Q: What does r2SCAN+rVV10 shifted to the HSE06 gap give for C10H16N2O8Pd [No. 1]?
A: The threshold energy for direct absorption of 1 per micrometer is 5.18 eV, the computed absorption threshold measured from the band-gap energy is 0.60 eV, the threshold energy for direct absorption of 10 per micrometer is 5.49 eV, the direct optical absorption coefficient α at λ = 589 nm is 0.00 per μm and the maximum theoretical PV efficiency for a 0.5-micrometer-thick absorber (direct absorption only) is 0.0 %.

Task: estimate the r²SCAN result for the 119Sn Mössbauer resonance in CoPtSn4 [No. 123].
Answer: Sn isomer shift relative to CaSnO3 or SnO2 1.87 mm/s, Mössbauer quadrupole splitting of tin 0.56 mm/s, tin electric field gradient (V_zz) -5.99 ×10²¹ V/m² and EFG asymmetry parameter η at the Sn site 0.92

Task: estimate the r2SCAN+rVV10 result for CH8BLiN2O [No. 15].
Answer: average partial charge on lithium by Bader partitioning 0.90 e, average partial charge on boron by Bader partitioning 1.77 e, average partial charge on carbon by Bader partitioning 2.04 e, average partial charge on oxygen by Bader partitioning -1.36 e, average partial charge on nitrogen by Bader partitioning -1.29 e and average partial charge on hydrogen by Bader partitioning -0.10 e

Task: estimate the r²SCAN result for Sc5Pb3 [No. 193].
Answer: ε′(633 nm) 2.6 and absorptive part ε_2 of the complex permittivity for 633 nm light 21

Task: estimate the r²SCAN result for Fe4Al2C [No. 141].
Answer: elastic tensor component C11 319 GPa, elastic tensor component C12 57.4 GPa, elastic tensor component C13 114 GPa, elastic tensor component C33 202 GPa, elastic tensor component C44 97.7 GPa and elastic tensor component C66 69.3 GPa

Q: What does HSE06 give for C14H12O2Se [C2/c]?
A: The computed smallest valence-to-conduction band separation at the same k-point is 5.01 eV and the computed band gap with SOC is 4.97 eV.

Q: What does r²SCAN give for Ba2SrTcO6 [P21/c]?
A: The computed VBM–CBM gap is 0.00 eV.

Task: estimate the r²SCAN result for Y2Ir2ZnAl [No. 72].
Answer: unscreened intraband plasma energy 3.88 eV, minimum unscreened ħω_p over polarizations 2.72 eV, lowest plasmon energy 14.77 eV, plasmonic quality factor −ε_1/ε_2 at 633 nm 0.29, solar-weighted absorptance of an optically thick sample 40 % and daylight transmission at 10 nm thickness 26 %

Q: What does r²SCAN give for Y4Rh3Ag [No. 123]?
A: The average partial charge on yttrium by Bader partitioning is 1.60 e, the average partial charge on rhodium by Bader partitioning is -1.73 e and the average partial charge on silver by Bader partitioning is -1.23 e.

Task: estimate the r²SCAN result for Ca2AgAu4Ga3 [No. 115].
Answer: number of 4p electrons per gallium atom in filled states 2.7 and gallium 4p band centre (filled states only, Fermi level at zero) -3.14 eV

Q: What does r²SCAN give for Na3LaTb2S6 [No. 12]?
A: The lanthanum electric field gradient (V_zz) is 5.59 ×10²¹ V/m², the EFG asymmetry parameter η at the La site is 0.11, the magnitude of the La quadrupole coupling constant is 27.8 MHz and the highest NQR transition frequency for La is 5.96 MHz.

Task: estimate the r²SCAN result for BaIrIn3 [I4mm].
Answer: number of 5p electrons per barium atom in filled states 5.9, barium 5p band centre (filled states only, Fermi level at zero) -13.56 eV, number of 5d electrons per iridium atom in filled states 8.3, iridium 5d band centre (filled states only, Fermi level at zero) -1.96 eV, number of 5s electrons per indium atom in filled states 1.3 and indium 5s band centre (filled states only, Fermi level at zero) -5.38 eV

Q: What does r²SCAN give for K2Na2P4O12·2H2O [P-1]?
A: The electron m* at 7° relative to the a–b plane normal is 0.57 m_0 and the effective electron mass m*_e (⊥ to that direction) is 0.53 m_0.

Task: estimate the r²SCAN result for Co2RhIr [P4mm].
Answer: nearest-neighbour Co–Co distance 2.41 Å, nearest-neighbour Co–Rh distance 2.59 Å and nearest-neighbour Co–Ir distance 2.60 Å

Task: estimate the r2SCAN+rVV10 shifted to the HSE06 gap result for RbUI2Br8 [P-1].
Answer: refractive index in the long-wavelength limit 2.09, ε_∞ 4.37, refractive index n (λ = 589 nm) 2.32, Δn(λ → ∞) 0.566, optical anisotropy Δn (589 nm) 0.799 and threshold energy for direct absorption of 1 per micrometer 2.24 eV

Task: estimate the r²SCAN result for Ag3Te2 [No. 72].
Answer: formation enthalpy -0.06 eV atom⁻¹

Q: What does r²SCAN give for Sc3CuSi3 [C2/m]?
A: The unscreened intraband plasma energy is 2.08 eV, the minimum unscreened ħω_p over polarizations is 1.66 eV, the lowest plasmon energy is 16.12 eV, the solar-weighted absorptance of an optically thick sample is 49 %, the daylight transmission at 10 nm thickness is 26 % and the hyperbolic bandwidth is 0.00 eV.

Q: What does r2SCAN+rVV10 give for YGaSnBr6 [No. 102]?
A: The tin electric field gradient (V_zz) is -2.23 ×10²¹ V/m² and the EFG asymmetry parameter η at the Sn site is 0.97.

Task: estimate the r2SCAN+rVV10 result for YMnInSe3 [No. 11].
Answer: net spin moment 0.00 μB per atom

Q: What does r²SCAN give for V3Co2Rh3 [No. 71]?
A: The elastic tensor component C44 is 152 GPa, the elastic tensor component C55 is 118 GPa and the elastic tensor component C66 is 122 GPa.

Task: estimate the r2SCAN+rVV10 result for MgAl2Te2Se2 [P1].
Answer: density of states effective mass for electrons 0.62 m_0, effective DOS N_c (T = 300 K) 1.2e+19 cm^-3, CB1–CB2 separation 0.02 eV, m_h* 1.2 m_0, m_h* (DOS) 2.8 m_0 and N_v at room temperature 1.2e+20 cm^-3

Task: estimate the r2SCAN+rVV10 result for C10H17Cl5ORuS2 [No. 2].
Answer: atomic volume 11.6 Å³ per atom

Task: estimate the r²SCAN result for RbCoNpN3 [P-1].
Answer: density of states effective mass for electrons 3.1 m_0, effective DOS N_c (T = 300 K) 1.4e+20 cm^-3, energy distance to the next-lowest conduction band with the same spin orientation 0.21 eV, m_h* 1.0 m_0, m_h* (DOS) 3.2 m_0 and N_v at room temperature 1.5e+20 cm^-3

Q: What does r2SCAN+rVV10 shifted to the HSE06 gap give for CsLiPbCl6 [No. 149]?
A: The refractive index in the long-wavelength limit is 1.76, the ε_∞ is 3.11, the refractive index n (λ = 589 nm) is 1.84, the Δn(λ → ∞) is 0.029, the optical anisotropy Δn (589 nm) is 0.056 and the reciprocal dispersive power is 10.

Task: estimate the r2SCAN+rVV10 result for KPdPaSe3 [Cmcm].
Answer: formation enthalpy -1.41 eV atom⁻¹

Q: What does r2SCAN+rVV10 give for NbIBr3 [No. 71]?
A: The nearest-neighbour Nb–Br distance is 2.47 Å and the nearest-neighbour Nb–I distance is 2.91 Å.

Q: What does r2SCAN+U give for Ba2CrSnO6 [No. 139]?
A: The electron band mass is 3.40 m_0.

Q: What does r²SCAN give for Na3LaU2N6 [No. 12]?
A: The hole effective mass m_h* at 18° from the (100) normal is 0.64 m_0, the b-axis hole mass m_h,b is 3.2 m_0 and the hole effective mass m_h* at 18° from [001] is 5.6 m_0.

Q: What does r²SCAN give for C-type Nd2O3?
A: The nearest-neighbour Nd–O distance is 2.37 Å.

Q: What does r²SCAN give for ScRuIrIn [No. 47]?
A: The unscreened intraband plasma energy is 5.01 eV, the minimum unscreened ħω_p over polarizations is 4.77 eV, the lowest plasmon energy is 12.58 eV, the solar-weighted absorptance of an optically thick sample is 48 %, the daylight transmission at 10 nm thickness is 25 % and the hyperbolic bandwidth is 0.00 eV.

Q: What does r²SCAN give for BiCuIrO5 [No. 9]?
A: The fractional change in magnetic moment per fractional change in volume is 1.74 and the bulk modulus B is 123 GPa.

Task: estimate the r²SCAN result for SrNiRhSn2 [No. 129].
Answer: g(E_F) 0.43 per eV per atom